Ti2Sb3S4 [P-1] was studied in r2SCAN+D3, where its shear modulus G equals 17 GPa and its modulus of elasticity equals 43 GPa.